Computed values

At the TASK level, V_O with added N near the a-Al₂O₃/a-In₃GaZn₂O₈ interface (at a depth of 0.4 Å in amorphous Al₂O₃ from interface 2) (remark: one site in one model; a metastable level in HSE06; the defect moves or rebonds away from this site; includes a wider rearrangement of the stack; the same calculation in HSE06 missed its lab check) shows a (+4/+3) charge transition level above the VBM of amorphous In₃GaZn₂O₈ of 0.79 eV and a (+3/+2) charge transition level above the VBM of amorphous In₃GaZn₂O₈ of 0.42 eV.
According to TASK, Ga_Hf defect near the interface between amorphous HfO₂ and the amorphous In₃GaZn₂O₈ beneath it (layer: amorphous HfO₂, distance from interface 1: 5.8 Å, bonded atoms: 6 O) (remark: one site in one model; a metastable level in HSE06; involves a charge at which the stack's own anions bond to each other; the same calculation in HSE06 missed its lab check) has a (+1/0) charge transition level above the VBM of amorphous In₃GaZn₂O₈ of 0.08 eV.